[HSE06 hybrid DFT] monoclinic CuZn₂AlTe₄ (space group C2): volume per atom = 28 Å3/atom
[r2SCAN+rVV10] orthorhombic SnO (space group Pca2₁), +3% axial strain along [100] at fixed cross-section: ⟨d_NN⟩ = 2.107 Å, minimum first-shell coordination distance d_min of O = 2.107 Å, first-shell O bond distance (max.) = 2.130 Å